First-principles data

With HSE06, we obtain for ordered Hf$_{1.5}$Zr$_{1.5}$TaN (Fmmm, no. 69) a formation energy of -0.72 eV atom⁻¹.
With BEEF-vdW, we obtain for Mg$_2$Hg$_5$Te$_7$ (R$\bar{3}$m, no. 166) (remark: doubtful: it includes the strain energy of another functional's geometry) a formation energy of -0.13 eV atom⁻¹.
Calculations on W$_6$VTa (Cmmm, no. 65) with r2SCAN yield a formation energy of -0.08 eV atom⁻¹.
With LDA, we obtain for BeMgSe$_2$ (P3m1, no. 156) a formation energy of -0.92 eV atom⁻¹.
With PBEsol, we obtain for FeRuSr$_2$Se$_6$ (C2/m, no. 12) (remark: not the ground state) a formation energy of -0.74 eV atom⁻¹.
Calculations on Cd2Mg5S4Se3 (R3m) with PET-OMat-S (machine-learned potential) yield a formation energy of -1.14 eV atom⁻¹.
With HSE06, we obtain for Sc3Co2Zn (P4/mmm) a formation energy of -0.49 eV atom⁻¹.
Calculations on Re$_3$S$_4$Te$_2$ (P3m1, no. 156) with r2SCAN+D3(BJ) yield a formation energy of -0.16 eV atom⁻¹.
Calculations on RuNb$_7$ (Im$\bar{3}$m, no. 229) with MACE-MPA-0 (machine-learned potential) yield a formation energy of -0.14 eV atom⁻¹.
Calculations on InPd$_4$ (Imma, no. 74) with HSE06 yield a formation energy of -0.46 eV atom⁻¹.
Calculations on VW$_3$Te$_8$ (P$\bar{6}$m2, no. 187) with r2SCAN+rVV10 (remark: doubtful: it includes the strain energy of another functional's geometry) yield a formation energy of -0.15 eV atom⁻¹.
With PET-OMat-S (machine-learned potential), we obtain for HfCuPb (Pnma) a formation energy of 0.07 eV atom⁻¹.